Relaxed structures from a DFT study of interstitial O near the interface of amorphous HfO2 on amorphous InGaZn4O7

They can include metastable forms and reference structures, such as a clean host or a free molecule. Learned potentials proposed many of the starting structures, and made any amorphous part.

A periodic cell (Ga22Hf80In22O315Zn88, charge -1, net moment 1 μB), relaxed in HSE06:
527
Lattice="11 11 0 -11 11 0 0 0 26.5684" pbc="T T T"
O -6.607 8.61 0.095
O 4.402 8.573 0.183
O -0.046 7.112 0.543
O -0.07 18.122 0.54
O 2.934 6.452 0.629
O 2.948 17.469 0.646
In 1.463 13.529 0.846
O -1.287 20.512 0.842
In 1.494 2.497 0.854
O -4.238 8.971 0.917
O -1.283 9.493 0.879
Zn 0.16 10.788 1.046
Zn 0.17 21.785 1.046
Zn -3.664 7.112 1.111
O 6.741 8.99 1.129
Zn -3.693 18.114 1.118
O -4.831 5.554 1.296
O -4.86 16.546 1.315
Zn 2.806 8.337 1.433
Zn -8.124 8.367 1.414
Zn -5.113 12.799 1.434
Zn 5.88 12.845 1.436
O 1.261 4.458 1.452
O -9.126 9.96 1.471
O 1.873 9.974 1.466
In 8.008 10.597 1.509
O -5.836 10.984 1.485
O 1.275 15.489 1.466
In -3.017 10.505 1.566
O 5.192 11.001 1.553
O 7.862 12.638 1.919
O -0.125 1.588 1.995
Zn 4.375 5.98 1.974
O -0.128 12.578 2.012
Zn 4.42 17.006 1.967
Zn -0.833 7.911 2.181
Zn -7.669 11.055 2.165
Zn 3.322 11.089 2.154
Zn -0.822 18.953 2.178
O -3.18 12.433 2.27
Zn -5.47 9.181 2.518
O -8.377 12.843 2.476
O 2.624 12.889 2.462
Zn 5.422 9.107 2.589
O -5.604 14.223 2.616
O 5.369 14.293 2.576
O -2.088 15.113 2.643
Ga -1.692 2.441 2.659
O -2.09 4.205 2.657
Zn -4.078 4.39 2.696
Ga -1.693 13.353 2.749
Zn -4.079 15.368 2.685
O -2.577 7.261 2.789
O -6.756 7.807 2.841
O -2.545 18.183 2.753
O 4.096 7.739 2.891
Zn 1.415 5.116 3.218
Zn 1.488 16.196 3.21
O 3.411 5.347 3.6
O -3.936 9.974 3.571
O 3.455 16.447 3.628
Zn 0.923 1.761 3.742
O 0.113 6.521 3.653
O 7.676 10.527 3.667
Zn 0.992 12.857 3.717
In -7.295 14.173 3.746
O 0.138 17.526 3.674
In 3.735 14.219 3.754
O -0.744 9.181 3.921
O -0.77 20.168 3.9
O -6.948 10.507 3.982
O 4 10.648 4.003
In -1.957 5.723 4.138
In -1.888 16.657 4.106
Zn 8.129 8.524 4.25
O -1.152 1.892 4.414
O 1.669 3.486 4.431
Zn -2.784 8.677 4.418
Zn -5.198 11.235 4.418
Zn 5.867 11.151 4.428
O 1.73 14.543 4.429
O 6.2 8.921 4.464
Zn 9.501 10.944 4.507
O -1.034 12.884 4.489
O -3.911 4.901 4.62
Ga 3.52 6.983 4.6
O 2.171 8.383 4.61
O -3.852 15.838 4.599
Ga 3.645 18.098 4.564
O 2.202 19.371 4.602
Zn -0.855 10.95 4.725
Ga 0.394 7.963 4.777
Ga 0.397 19.01 4.768
O -5.993 13.06 5.049
O 5.016 13.12 5.048
O 1.289 11.318 5.091
O -9.57 11.38 5.103
Ga -8.227 10.057 5.17
Ga 2.769 10.052 5.168
Zn -4.621 14.343 5.47
Zn 6.355 14.403 5.51
O -2.72 7.204 5.676
O -5.946 7.429 5.692
O -2.661 18.137 5.65
Zn 1.049 4.634 5.939
O -0.954 4.957 5.861
O 4.896 7.131 5.859
Zn 1.073 15.683 5.926
O -0.918 15.938 5.859
Zn -1.439 3.047 6.049
Zn -4.376 17.113 6.042
Zn -4.483 6.172 6.086
O -2.094 10.434 6.118
Zn -1.413 14.053 6.104
O 2.333 6.095 6.203
O 9.014 10.632 6.32
O 2.372 17.081 6.327
O -4.976 10.871 6.403
O 6.044 10.94 6.427
Zn 5.531 8.942 6.542
O 0.071 7.937 6.581
O 0.109 18.956 6.579
Ga 1.24 1.34 6.658
Ga 1.203 12.34 6.655
O -3.209 13.422 6.736
Zn -5.657 9.013 6.78
Zn -6.313 12.332 6.808
Zn 4.687 12.347 6.776
O 7.761 13.507 6.79
O 0.42 2.94 6.941
O 3.346 9.512 6.863
O -7.696 9.56 6.901
O 0.485 13.982 6.932
O -5.578 15.482 6.87
O 5.377 15.555 6.912
Ga -3.302 11.522 6.962
Ga 7.677 11.608 7.029
Zn 3.977 5.685 7.232
In -1.541 6.564 7.326
In -1.487 17.574 7.31
Zn -0.822 9.575 7.361
O 2.87 12.133 7.404
Zn -0.757 20.592 7.357
Zn 1.975 7.684 7.52
O -8.107 12.203 7.49
Zn 3.718 16.308 7.511
Zn 2.001 18.642 7.577
O 0.129 11.289 7.718
O -10.601 11.164 7.808
O -3.369 5.565 8.013
O -3.312 16.515 7.979
O 6.391 8.346 8.26
O -4.661 8.372 8.378
In -4.394 14.671 8.427
In 6.6 14.691 8.441
Ga -8.385 10.485 8.492
Ga 2.713 10.459 8.453
O -5.72 13.047 8.532
O 5.253 13.056 8.527
O -0.354 5.562 8.74
Zn 0.668 14.89 8.722
O -0.288 16.582 8.737
O -1.576 19.398 8.744
Zn 0.586 3.858 8.755
O 3.526 6.915 8.751
O -1.603 8.405 8.751
O 1.498 9.097 8.84
O -3.273 11.275 8.769
O 7.691 11.317 8.823
O 2.627 15.148 8.924
O 3.547 17.881 8.878
O 1.574 19.997 8.951
O 2.49 4.11 9.055
Zn -7.672 13.386 9.227
Zn 3.341 13.36 9.228
Zn 4.681 8.38 9.333
Ga 0.282 11.921 9.448
Ga 0.278 0.91 9.497
Zn -6.381 8.39 9.484
In -4.27 6.484 9.628
O -6.813 10.278 9.612
O 4.225 10.259 9.601
Zn -5.272 11.555 9.646
In -4.21 17.481 9.563
Zn 5.755 11.567 9.657
O -0.412 2.541 9.816
In -3.297 9.36 9.804
In 7.738 9.371 9.78
O 2.082 11.774 9.829
O -0.276 13.59 9.817
O -8.939 11.784 9.922
O -5.616 15.942 10.016
O 5.366 15.91 10.062
In -0.057 8.951 10.263
In -0.046 19.914 10.287
In 3.305 5.523 10.375
O 10.142 10.837 10.395
O -0.846 10.88 10.398
Zn -2.747 12.366 10.44
O -3.621 14.139 10.412
O 7.375 14.156 10.431
Ga -0.731 5.943 10.467
Zn 8.277 12.398 10.461
In 3.322 16.514 10.469
Ga -0.712 16.915 10.465
O 6.139 8.049 10.764
O -2.572 6.14 10.898
O -4.945 8.003 10.874
O -2.558 17.118 10.871
O 0.508 7.15 11.063
O -4.094 10.993 11.101
O 6.93 11.001 11.132
O -6.898 13.112 11.064
O 4.095 13.088 11.064
O 0.513 18.112 11.115
Zn -5.43 14.394 11.352
Zn 5.582 14.362 11.379
O -2.073 8.884 11.486
In 3.347 10.978 11.533
O -2.059 19.858 11.481
In -7.665 10.989 11.551
Zn -2.567 15.274 11.634
Zn -2.566 4.298 11.652
O -0.556 4.569 11.708
O -0.573 15.551 11.716
Zn -0.246 2.635 11.776
O 3.719 7.054 11.824
Zn -0.224 13.626 11.771
O -9.393 9.811 11.978
O 1.603 9.845 11.951
O 2.359 4.671 12.129
Zn 2.061 7.987 12.136
O 2.31 15.604 12.087
O 3.71 17.91 12.096
Zn -1.559 10.625 12.238
Zn 9.411 10.609 12.234
Zn 2.059 18.963 12.185
O -1.913 12.605 12.292
O 9.092 12.599 12.319
Ga 5.201 7.97 12.419
Zn -8.253 13.708 12.373
Zn 2.759 13.672 12.41
Zn -2.695 18.386 12.531
Zn -2.697 7.411 12.557
Ga -5.833 7.951 12.58
O -6.285 9.736 12.601
O 4.728 9.735 12.591
Zn -4.628 10.786 12.947
O 1.033 1.861 12.961
Zn 6.371 10.803 12.961
O 1.029 12.847 12.983
Zn 0.617 5.45 13.057
Zn 0.562 16.459 13.068
O -5.844 15.019 13.183
O 5.151 15.02 13.186
O -4.457 7.038 13.433
O 6.509 7.056 13.369
O -7.265 11.932 13.471
O 3.741 11.932 13.468
O -2.807 4.114 13.574
O -2.817 15.109 13.557
Zn 3.487 16.116 13.632
Zn 3.488 5.037 13.713
Zn -9.95 10.86 13.693
Zn 1.054 10.874 13.699
O 1.424 7.146 13.758
O -4.451 12.615 13.797
O 6.552 12.633 13.811
O 1.389 18.125 13.796
O -1.454 6.683 13.898
O -0.795 9.981 13.883
Ga -2.73 13.28 13.855
Ga 8.279 13.285 13.878
O -1.461 17.671 13.88
O -0.807 20.98 13.884
Zn -4.505 5.095 13.988
Zn -4.505 16.113 13.952
Zn -0.235 8.128 14.322
O -3.833 9.596 14.295
O 7.154 9.602 14.302
Zn -0.26 19.128 14.334
O 2.95 3.175 14.408
O 2.958 14.2 14.41
O -0.058 4.286 14.631
Zn -6.925 10.259 14.616
Zn 4.073 10.254 14.612
O -0.074 15.281 14.641
O -6.489 8.206 14.746
Hf -6.189 13.224 14.686
Hf 4.81 13.239 14.692
O 4.496 8.217 14.779
O -8.812 9.724 14.913
O 2.176 9.741 14.919
Hf 1.121 2.685 14.978
Hf 1.133 13.703 14.987
O -1.703 12.54 15.184
O 9.319 12.55 15.2
Hf -1.712 5.27 15.347
Hf -1.73 16.27 15.342
Hf 2.575 7.721 15.43
Hf -2.256 10.334 15.379
Hf 8.74 10.337 15.379
Hf 2.573 18.716 15.437
O 3.083 5.756 15.475
Hf -4.493 7.853 15.534
Hf 6.487 7.869 15.505
O 3.101 16.759 15.45
O -3.729 5.905 15.622
O -10.029 11.848 15.581
O 0.967 11.875 15.61
O -3.748 16.916 15.584
O -6.223 11.691 16.031
O 4.769 11.697 16.032
O -2.534 8.361 16.124
O -5.925 14.767 16.051
O 5.104 14.774 16.051
O -2.529 19.356 16.099
O -2.802 3.776 16.246
O 0.636 7.943 16.154
O -2.819 14.781 16.234
O 0.636 18.966 16.165
O 7.535 11.479 16.547
O -0.749 10.005 16.622
O -3.455 11.463 16.565
O -0.766 21.012 16.635
O 1.814 3.304 16.804
O 1.824 14.32 16.812
Hf -9.704 10.271 16.863
Hf 1.305 10.284 16.872
O -5.615 6.571 17.023
O 5.389 6.565 17.024
O -5.129 9.104 17.018
O 5.885 9.104 17.015
O -1.182 6.034 17.137
Hf 3.383 15.63 17.128
O -1.188 17.037 17.125
Hf 3.372 4.616 17.151
O -8.11 8.762 17.211
O 2.89 8.762 17.213
Hf -2.27 13.085 17.218
Hf 8.728 13.079 17.235
Hf -4.404 4.72 17.38
Hf -4.416 15.722 17.367
Hf -0.911 8.045 17.461
Hf -0.926 19.043 17.458
Hf -5.149 11.069 17.676
Hf 5.851 11.074 17.668
O -0.753 3.514 18.064
O -9.069 11.695 18.068
O 1.934 11.706 18.085
O -0.759 14.518 18.052
Hf -6.526 7.927 18.192
Hf 4.481 7.927 18.183
O -0.85 1.041 18.301
O 2.985 6.222 18.339
O -0.863 12.039 18.301
O -3.767 13.844 18.323
O 7.241 13.868 18.341
O 2.973 17.22 18.322
Hf 0.902 2.299 18.509
Hf 0.896 13.307 18.515
O -6.115 15.255 18.51
O 4.881 15.264 18.504
O 0.316 9.395 18.646
O -3.325 16.79 18.734
O 0.301 20.394 18.653
O -3.321 5.815 18.755
O -2.252 8.658 18.925
O -2.273 19.658 18.906
O -6.268 9.876 18.973
O 4.73 9.879 18.962
O -3.52 11.267 19.028
O 7.499 11.291 19.007
O 2.325 3.795 19.195
Hf -1.449 5.094 19.191
O -5.916 12.48 19.218
O 5.083 12.483 19.206
O 2.312 14.793 19.212
Hf -1.459 16.096 19.188
O 0.31 6.86 19.346
O 0.302 17.857 19.345
Hf -1.649 10.602 19.571
Hf 9.361 10.594 19.562
O -5.371 7.419 19.838
O 5.636 7.439 19.843
Hf 1.85 5.671 20.085
Hf -6.818 14.217 20.097
Hf 4.179 14.221 20.086
Hf 1.842 16.669 20.083
Hf -3.342 7.671 20.291
Hf 7.659 7.706 20.316
Hf -3.802 12.975 20.314
Hf 7.204 12.974 20.325
O -2.351 3.622 20.383
Hf 1.055 8.754 20.37
O -2.357 14.62 20.368
Hf 1.063 19.755 20.369
O 0.64 1.988 20.514
Hf 4.336 10.964 20.545
O 0.618 12.99 20.518
O 2.745 7.561 20.641
O -8.605 10.296 20.56
O 2.381 10.3 20.565
Hf -6.647 10.959 20.563
O 2.752 18.557 20.625
O -0.053 4.662 20.721
O -0.068 15.667 20.728
O -2.026 12.114 20.849
O 8.985 12.108 20.845
O -2.013 6.39 20.928
O -2.034 17.395 20.937
O -0.132 10.328 21.053
O -5.11 14.399 21.114
O 5.887 14.403 21.105
O -0.117 21.332 21.055
O 3.558 4.973 21.194
O -7.674 12.651 21.186
O 3.317 12.656 21.173
O 3.556 15.975 21.191
O -2.651 9.503 21.291
O 8.372 9.492 21.263
O -4.845 11.509 21.435
O 6.143 11.498 21.417
Hf -0.978 2.721 21.558
Hf -1 13.73 21.569
Hf -6.314 7.379 21.672
Hf 4.683 7.388 21.672
Hf -9.422 11.693 21.839
Hf 1.571 11.704 21.836
O -6.283 9.433 21.896
O 4.67 9.448 21.904
O -0.049 7.974 22.067
O -0.047 18.983 22.063
O -4.288 7.969 22.155
O 6.686 8.022 22.181
O 1.393 5.93 22.312
O 1.392 16.932 22.312
Hf -0.781 5.879 22.458
Hf -0.783 16.888 22.463
O -5.266 5.876 22.634
O 5.767 5.888 22.613
Hf -4.391 10.023 22.705
O -3.147 13.539 22.664
O 7.821 13.511 22.658
Hf 9.851 9.856 22.825
Hf 6.517 10.066 22.764
O -0.16 1.149 22.934
Hf -1.109 9.849 22.851
O -0.158 12.15 22.946
O 1.724 3.257 22.975
O -9.329 9.711 23.005
O 1.604 9.717 23.009
O 1.735 14.247 22.974
Hf -4.464 15.066 22.972
Hf 6.532 15.063 22.963
Hf 2.945 4.678 23.143
Hf 2.947 15.678 23.14
O -0.716 3.929 23.179
O -0.703 14.94 23.19
O -2.73 5.486 23.429
O 3.562 7.247 23.357
O 3.554 18.259 23.36
Hf 1.534 7.698 23.46
O -2.711 10.881 23.55
O 8.254 10.883 23.52
O -2.726 16.489 23.462
Hf 1.525 18.706 23.461
O -6.385 14.489 23.631
O 4.615 14.48 23.629
O -2.163 8.266 23.788
O -8.648 11.994 23.781
O 2.372 11.973 23.777
O -2.179 19.267 23.778
Hf -3.891 7.073 24.095
Hf -3.902 18.084 24.088
O -5.269 11.605 24.234
O 5.696 11.577 24.199
Hf 0.537 2.452 24.489
O -0.04 6.722 24.477
O -4.924 8.895 24.487
O 5.996 8.869 24.539
Hf 0.537 13.464 24.491
O -0.056 17.719 24.472
Hf -3.247 12.496 24.644
Hf 7.747 12.495 24.634
O -0.217 20.659 24.702
O -0.217 9.662 24.75
Hf -6.941 12.88 24.849
Hf 4.055 12.876 24.843
Zn -1.869 4.123 24.877
O 2.446 5.68 24.854
Zn -1.866 15.126 24.882
O 2.444 16.666 24.859
Hf -9.155 10.422 24.992
Hf 1.834 10.43 24.999
O -3.83 14.562 24.963
O 7.18 14.568 24.951
O -1.47 2.076 25.085
O -1.461 13.101 25.098
O -5.408 6.112 25.238
O 5.588 6.097 25.232
O 2.178 8.419 25.266
O 2.135 19.397 25.28
Hf -7.103 7.144 25.463
Hf 3.908 7.152 25.472
O 2.391 2.901 25.596
Hf -1.155 8.093 25.647
O 2.399 13.89 25.595
Hf -1.16 19.114 25.636
O -0.029 4.098 25.71
O -7.333 11.018 25.736
O -0.011 15.103 25.733
O 3.664 11.018 25.775
O -2.816 7 25.909
O -2.857 18.079 25.922
O 0.819 0.87 26.034
O 0.813 11.883 26.04
Hf -5.436 10.18 26.053
Hf 5.523 10.156 26.116
O 7.296 11.241 26.2
O -3.698 11.364 26.294
O 5.129 13.586 26.348
Zn -5.104 15.396 26.256
Zn 5.919 15.398 26.253
Hf 1.075 5.625 26.391
O -5.904 13.601 26.377
Hf 1.076 16.651 26.399
